TaNb₆In [Pm3̄], silver substituting for indium, substituted fraction x = 1/4 by DFT-PBEsol => substitution energy 1.1 eV
AgCd₂GaS₂Se₂ [Pm], germanium substituting for gallium, substituted fraction x = 1/4 by DFT (r2SCAN) => substitution energy 1.0 eV